Computed values

- NTa$_2$ in #162, Ni-for-N substitution (NiN), the lowest of the inequivalent sites: optB86b-vdW on r²SCAN geometries (remark: not checked against measurements) solution energy (against bulk Ni and N2) 5.50 eV
- amorphous In-Ga-Zn-O (In:Ga:Zn = 1:3:6), Zn atom (bonded to 4 O; to 5 O without the defect; 2.11 Å from the defect) at an O vacancy holding two H (charge +2; as one H on metal and a hydroxyl; the missing O was bonded to 1 Ga and 3 Zn; nearest metals Ga at 1.8 Å, Zn at 2.1 Å, Zn at 2.3 Å, Zn at 2.8 Å and Zn at 3.3 Å): HSE06 on r²SCAN geometries (remark: such values missed their lab check; a learned potential made the glass; the structure isn't a minimum in HSE06) quadrupole coupling C_Q of ⁶⁷Zn 27.4 MHz
- reaction Cu(hfac)* + O* → Cu* + CF3C(O)2CHC(CF3)O* on Cu(111), hfac: hexafluoroacetylacetonate: harmonic transition-state theory on optB88-vdW//rev-vdW-DF2 (remark: the same calculation in rev-vdW-DF2 missed its lab check on barriers; the saddle is only one stage's, and another may be higher; DFT didn't follow the whole path) log10 of the forward rate constant in s⁻¹ (200 °C, per site at unit coverages) 5.8, log10 of the forward rate constant in s⁻¹ (300 °C, per site at unit coverages) 6.8, log10 of the forward rate constant in s⁻¹ (400 °C, per site at unit coverages) 7.5, log10 of the backward rate constant in s⁻¹ (300 °C, per site at unit coverages) 12.0
- a bilayer of H-MoSTe (S-Mo-Te from the bottom) on WSe2 in AbA CaC stacking, sites lettered from the bottom, anions in capitals, strained to a common lattice: r²SCAN+rVV10 (remark: not checked against measurements) energy relative to AbA BcB stacking 7.78 meV per unit cell, interlayer spacing between the facing atomic planes 3.157 Å, electrostatic potential step (vacuum above minus below) 1474.8 mV, interlayer shear mode of rigid layers 14.8 cm-1, interlayer breathing mode of rigid layers 27.5 cm-1, electron transfer from the lower layer to the upper 1.84 ×10¹² cm⁻²
- isolated neutral Ti–Ta atom pair, lowest electronic state found, head-on collision, by centre-of-mass energy: scalar-relativistic Hartree-Fock (remark: not checked against measurements) distance of closest approach (at 300 eV) 0.841 Å, distance of closest approach (at 1000 eV) 0.619 Å, distance of closest approach (at 3000 eV) 0.4428 Å
- IrSi in #62, $\mathrm{O_{i}}$ migration: r²SCAN+rVV10 on rescaled r²SCAN geometries (remark: not checked against measurements; one hop wasn't confirmed by a DFT saddle, so a barrier may be higher) migration barrier for diffusion in three dimensions (without zero-point energy) 1.13 eV, migration barrier for diffusion in three dimensions (with zero-point energy from r2SCAN) 1.10 eV
- 2×1-reconstructed Si(001), otherwise H-terminated, reaction Si2H6(g) → SiH3* + SiH3* (dissociative adsorption; SiH3 goes to the Si atom and SiH3 to the Ga atom) at the two atoms of one dimer (bare Si and bare Ga), 2.36 nm² cell: HSE06-D3(BJ)//r²SCAN+rVV10 (remark: not checked against measurements) adsorption energy before reaction (negative if bound) -0.61 eV
- amorphous In-Ga-Zn-O (In:Ga:Zn = 5:1:3), O atom (bonded to 4 In at 2.14 to 2.26 Å), defect-free, quenched sample 2: r²SCAN with semicore states (remark: such values missed their lab check; a learned potential made the glass) quadrupole coupling C_Q of ¹⁷O -2.60 MHz
- low-cristobalite SiO$_2$(101) (single-silanol coverage: 4.9 nm⁻²), band of the Si-O stretch of OH bonded to Si (mixed with the bend of OH bonded to Si; motion of the slab's own bonds; 3 modes per cell) at the reacting site before the step Hf-O-H* + ZrCl4 → Hf-O-ZrCl3* + HCl (earlier: HfCl4 binds at O-H and loses Cl as HCl, then H2O replaces the grafted group's Cl with OH, releasing HCl (three times)), 1.6 nm² cell: rev-vdW-DF2 (remark: not checked against measurements) infrared intensity (per cell, field normal to the surface) 220 km/mol
- gaseous MoCl(NMe2), name: chloro(dimethylamido)molybdenum: ωB97M-V//ωB97X-D3(BJ) (remark: a ground state's spin is unsure) Mo 4d share of the extra electron's orbital in the relaxed anion 55 %, N 2p share of the extra electron's orbital in the relaxed anion 29 %, H 1s share of the extra electron's orbital in the relaxed anion 7 %, Cl 3p share of the extra electron's orbital in the relaxed anion 5 %, root-mean-square radius of the extra electron's orbital in the relaxed anion 1.9 Å
- dissociative electron ionisation of an isolated TaHF$_2$ molecule giving neutral TaF$_2$, H⁺ and 2 outgoing electrons: B2GP-PLYP-D3(BJ)//ωB97X-D3(BJ) (remark: not checked against measurements; a ground state's spin is unsure) thermochemical threshold energy at 0 K 16.68 eV
- bare Cu(111) versus amorphous HfO2 with 6.7 OH per nm², initial uptake of (cyclopentadienyl)tris(dimethylamido)hafnium after the inhibitor (dimethylamino)trimethylsilane (100 Pa; a full layer wherever it stays), precursor at 10 Pa: transition-state theory on r²SCAN+rVV10 (no better than guessing on published processes) (remark: this method missed its lab check on sticking probabilities; first steps on ideal surfaces, not a film's selectivity; one patch of a glass that a learned potential made; this approach missed its lab check on selectivity; uptake on Cu(111) may be too high; uptake on HfO2 is rough) log10 of the uptake rate on Cu(111) over that on HfO2 (150 °C) 26.0, log10 of the uptake rate on Cu(111) over that on HfO2 (250 °C) 23.0
- amorphous In-Ga-Zn-O (In:Ga:Zn = 3:1:1), 12 non-hydroxyl O atoms (those within 4 Å of the defect) at interstitial H (charge +1; as a hydroxyl; nearest metals In at 2.6 Å, In at 2.6 Å, In at 3.0 Å, Ga at 3.2 Å and In at 3.8 Å): r²SCAN (remark: not checked against measurements; a learned potential made the glass; without the cell's charged background, about 0.2 eV higher per unit of positive charge) mean initial-state O 1s binding-energy shift (relative to the same atoms without the defect) 0.07 eV
- gas-phase insertion Pt(CH3)2(cod) + SiF2 → Pt(SiF2CH3)(CH3)(cod), cod: 1,5-cyclooctadiene: ωB97X-D3(BJ) Pt-C distance (reacting bond in the first reactant) 2.06 Å, Pt-C Mayer bond order (reacting bond in the first reactant) 0.93, Hirshfeld charge on the Pt in the first reactant 0.36 e
- a-HfO$_2$ (6.7 OH/nm²), reaction [C4H10O3Si]H* + HfCp(NMe2)3 → [C4H10O3Si]Hf(C5H5)(NMe2)2* + HNMe2 (HfCp(NMe2)3 = (cyclopentadienyl)tris(dimethylamido)hafnium) at a full inhibitor layer of butyltrihydroxysilane (bound by Si(nBu)(OH)3 + OH* → SiC4H11O3* + H2O; 4.2 per nm²), less one molecule per cell,, 1.19 nm² cell: r²SCAN+rVV10 (remark: not checked against measurements; one patch of a glass that a learned potential made; the reference layer relaxed to a lower form; the separated products may be too high) reaction energy (from the separated reactants to the separated products) -1.34 eV
- gaseous Sn(iPr)(NMe2)2, name: bis(dimethylamido)(isopropyl)tin: ωB97M-V//ωB97X-D3(BJ) Sn 5p share of the extra electron's orbital in the relaxed anion 37 %, N 2p share of the extra electron's orbital in the relaxed anion 21 %, Sn 5s share of the extra electron's orbital in the relaxed anion 16 %, C 2p share of the extra electron's orbital in the relaxed anion 14 %, H 1s share of the extra electron's orbital in the relaxed anion 8 %, root-mean-square radius of the extra electron's orbital in the relaxed anion 2.3 Å